First-principles data

Compound  Case  Theory  Remark  Thermochemical threshold energy at 0 K [eV]
the gas-phase dissociative ionization e⁻ + La(NH2)(NMe2)2 → La(NMe2)2 + NH2⁺ + 2 e⁻  -  PBE0-D3(BJ)//ωB97X-D3(BJ)  not checked against measurements  14.94
gas-phase dissociative ionization e⁻ + Cu(nacnac)(C2H4) → Cu(nacnac)⁺ + C2H4 + 2 e⁻  nacnac: N,N'-dimethyl-2,4-pentanediiminato  ωB97M-V//ωB97X-D3(BJ)  not checked against measurements  7.93